When CdCoAl₄O₈ (space group F-43m) is calculated with PBEsol, the max. atomic spin moment ms is 2.445 Bohr magnetons.

We ran PBEsol on KGdO₂ (space group R-3m) and found that its max. atomic spin moment ms is 6.772 Bohr magnetons.